We ran r²SCAN on olivine-type GeNaO<sub>4</sub>Tb and found that its electron effective mass for density of states calculations is 0.44 m_e, its conduction band effective density of states N<sub>c</sub> at 300 K is 7.4e+18 per cm³, its energy of the next conduction band above the lowest one is 1.15 eV, its hole effective mass is 3.3 m_e, its m<sub>dh</sub>* is 6.6 m_e and its effective valence band density of states (300 K) is 4.2e+20 per cm³.
When Ti4Ag3 (space group I4/mmm) is calculated with r²SCAN, the volume-normalized absorption cross section of a small nanosphere in water (400–700 nm) is 14 μm²/μm³ and the volume-normalized absorption cross section of a small nanosphere in water (700–1350 nm) is 4.0 μm²/μm³.